First-principles data

[RPBE//rev-vdW-DF2] the reaction CHNH* → CH* + NH* on Al-terminated NiAl(100): activation barrier from the adsorbed reactant = 1.12 eV
[r²SCAN] amorphous GaZnO_x (Ga/Zn = 2/1), O atom (bonded to 3 Ga; 2.97 Å from the defect) at an O vacancy holding one H (charge -1; as H on metal; the missing O was bonded to 2 Ga and 1 Zn; nearest metals Ga at 1.8 Å, Ga at 1.9 Å, Ga at 3.1 Å, Ga at 3.1 Å and Zn at 3.3 Å) (remark: not checked against measurements; a learned potential made the glass; metals trap two of the electrons; without the cell's charged background, about 0.2 eV higher per unit of positive charge; with the core hole its sign may differ): initial-state O 1s binding-energy shift (relative to its element's mean in the defect-free film) = 0.10 eV, initial-state O 1s binding-energy shift (relative to the same atom without the defect) = 0.12 eV
[r²SCAN] wurtzite aluminum nitride (P6_3mc), oxygen substitutional on nitrogen next to a zirconium substitutional on aluminum, charge -2, atom: Al with 1 O at 1.86 Å and 3 N at 1.93 to 1.97 Å, 1.9 Å from the defect: Bader charge of Al (ground state) = 2.19 e, change in the Bader charge of Al (from the perfect crystal) = -0.21 e
[DD-PBE0 on HSE06 geometries] alpha-Al2O3 (R-3c), Ni on Al's site, charge 0, spin 1/2, about C1 symmetry, nucleus: O with 3 Al at 1.88 to 2.00 Å and 1 Ni at 1.89 Å, 1.89 Å from the atom with the most spin: isotropic ¹⁷O hyperfine coupling a = 2.01 MHz, axial ¹⁷O hyperfine coupling b (A∥ = a + 2b) = 6.35 MHz, quadrupole coupling eQVzz/h of ¹⁷O = -4.95 MHz, net spin on the atom (in its Voronoi cell) = -0.047 electrons
[r²SCAN molecular dynamics] bare bixbyite In2O3(111), recoil ejection of O from the surface, PKA: O with 4 O–In bonds to the surface, depth from topmost atom: 1.36 Å, E_PKA = 7.58 eV, direction: outward normal, cell: 1.78 nm², temperature: 0 K, one trajectory: force pulling the O back (at 64.09 fs) = 0.53 eV/Å, force pulling the O back (at 81.71 fs) = 0.26 eV/Å
[r²SCAN ΔSCF on r²SCAN+rVV10 geometries] (001) facet of monoclinic-phase HfO2, fluorinated to 7.6 bridging F per nm², C atom (bonded to H and 2 C) of intact adsorbed hexafluoroacetylacetone (enol), at a coverage of 0.95/nm² (remark: not checked against measurements; one of several forms of this termination; the surface is metastable, as it has a lower form; at best metastable, as a reacted form is lower): core-level C 1s binding-energy shift (relative to C bonded to H and 2 C in gaseous Hhfac) = -1.75 eV, initial-state part of the C 1s shift (relative to C bonded to H and 2 C in gaseous Hhfac) = -0.42 eV, final-state (screening) part of the C 1s shift (relative to C bonded to H and 2 C in gaseous Hhfac) = -1.33 eV
[r²SCAN+rVV10] α-cristobalite SiO2(101) with a surface NH2 density of 4.9 nm⁻², etch step (*O)3SiF + HF(g) + NH3(g) → (*O)2SiF2 + *OH + NH3(g) (HF breaking the Si-O back bond, with NH3 as the proton's relay), 1.63 nm² surface cell (remark: this method missed its lab check on barriers; a better way to the gas may need less; the surface is metastable, as it has a lower form): overall barrier (largest rise from any state to a later one, desorption included) = 1.25 eV
[G0W0@ωB97X-D3(BJ)//ωB97X-D3(BJ)] gaseous HNiPr2, name: diisopropylamine: binding energy of occupied level 7 (counted from the highest, with levels of like energy grouped) = 13.8 eV, binding energy of occupied level 8 (counted from the highest, with levels of like energy grouped) = 14.1 eV, binding energy of occupied level 9 (counted from the highest, with levels of like energy grouped) = 15.1 eV, binding energy of occupied level 10 (counted from the highest, with levels of like energy grouped) = 15.6 eV, binding energy of occupied level 11 (counted from the highest, with levels of like energy grouped) = 15.8 eV, binding energy of occupied level 12 (counted from the highest, with levels of like energy grouped) = 16.6 eV